PF3 adsorbed on Mo(110) by rev-vdW-DF2 → smallest bond length between F of the adsorbate and Mo of the surface 2.46 Å, smallest bond length between P of the adsorbate and Mo of the surface 2.33 Å, largest F-P bond length inside the adsorbate 1.67 Å